Computed values

r2SCAN gives pyrochlore calcium pyroniobate a strain at the best match to GaN(0001) that keeps its symmetry of 13.7 %, a smallest cell that fits GaN(0001) within 2% of 140 Å², a strain at the best simple match to GaN(0001) that keeps its symmetry of 13.7 % and a strain at the best simple match to GaN(0001) of 13.7 %.